crystal  system  functional  remark  Dy solution energy with bixbyite Dy₂O₃ as the Dy source and monoclinic HfO₂ as the sink [eV per Dy]  ΔE_vac(doped) − ΔE_vac(undoped) with ΔE_vac taken as dopant-side face minus far face [eV]
m-Hf₀.₅Zr₀.₅O₂ (1̄11) slab in vacuum (P21/c, 6 cation layers)  Hf and Zr in alternate planes, bare, doped with 2 Dy for Hf and 1 O vacancy per 44 Å² cell, dopants in the second cation layer  LDA on r²SCAN+rVV10 geometries  not checked against measurements; includes a move of the O vacancy to the surface  0.031  -0.37